Calculated properties

Crystal, Symmetry, System, Method, Remark, Principal ¹⁷O hyperfine value (smallest in size) [MHz], Principal ¹⁷O hyperfine value (middle in size) [MHz], Principal ¹⁷O hyperfine value (largest in size) [MHz], Core-polarization part of the isotropic ¹⁷O hyperfine coupling [MHz]
baddeleyite-type HfO2, -, "As(O), charge 0, spin 1/2, on the O site with 3 Hf at a mean 2.08 Å, about C1 symmetry, nucleus: O with 4 Hf at 2.13 to 2.33 Å, 2.98 Å from the atom with the most spin", HSE06, this charge is never the stable one, -12.4, -12.6, -22.8, 2.55
quartz (SiO2), P3_221, "B(Si)-P(Si) associate, charge +1, spin 1/2, about C1 symmetry, nucleus: O with 1 B at 1.47 Å and 1 Si at 1.67 Å, with the most spin", HSE06, -, 36.1, 36.3, -201, 66.1
corundum (Al2O3), -, "As(O), charge 0, spin 1/2, about C2 symmetry, nucleus: O with 4 Al at 1.88 to 1.98 Å, 2.77 Å from the atom with the most spin, mean of 2 alike", HSE06, -, -43.1, -43.2, -70.7, 6.83
anatase TiO2, -, "Fe(Ti), charge -1, spin 5/2, about D2d symmetry, nucleus: O with 2 Ti at 1.88 to 1.95 Å and 1 Fe at 1.98 Å, 1.98 Å from the atom with the most spin, mean of 4 alike", HSE06, -, -11.4, -12.3, -17.9, 2.29
wurtzite ZnO, P6_3mc, "Cu(Zn)-V(Zn) associate, charge 0, spin 3/2, about C1 symmetry, nucleus: O with 3 Zn at 2.00 to 2.01 Å, 3.89 Å from the atom with the most spin", HSE06, sensitive to the k-mesh, 23.7, 23.9, -103, 36.5
InGaZnO4, P2/m, "N on O's site next to Sn on Ga's site, Ga and Zn ordered in rows, charge +1, spin 1/2, on the O site with 2 Ga and 2 Zn at a mean 2.03 Å, about C1 symmetry, nucleus: O with 2 Ga at 1.88 to 2.23 Å and 2 Zn at 1.95 to 1.99 Å, 2.72 Å from the atom with the most spin", HSE06, -, -9.55, -9.72, -34.4, 6.61
monoclinic ZrO2, -, "Cu(Zr), charge 0, spin 1/2, about C1 symmetry, nucleus: O with 1 Cu at 1.86 Å and 2 Zr at 2.14 to 2.20 Å, 2.77 Å from the atom with the most spin", HSE06, -, -1.96, -2.58, -16.3, 4.01
monoclinic hafnium zirconium oxide HfZrO4, Pc, "N(i), polar orthorhombic phase, Hf and Zr in alternate (001) planes, charge -2, spin 1/2, about C1 symmetry, nucleus: O with 1 Zr at 2.05 Å and 2 Hf at 2.06 to 2.19 Å, 2.44 Å from the atom with the most spin", HSE06, this charge is never the stable one, -12.0, -12.2, -33.3, 5.38